Simulation summary

[HSE] zinc blende Si₀.₅Ge₀.₅, V_Si–C_Si center, an ordered alloy, charge +1, spin 1/2, about Cs symmetry, nucleus: Si with 4 Ge at 2.39 to 2.44 Å, 5.63 Å from the atom with the most spin (remark: sensitive to the k-mesh; the isotropic part lacks core polarization): isotropic ²⁹Si hyperfine coupling a = -15.2 MHz, axial ²⁹Si hyperfine coupling b (A∥ = a + 2b) = -2.66 MHz